## SnZrTe$_{4}$, 2D sheet, in-plane ε$_{xx}$ = ε$_{yy}$ = +3%
PET-OMat-S (machine-learned potential) results
E(ε) − E(0): 11.51 meV/atom
average in-plane stress (tensile positive): 1.179 N/m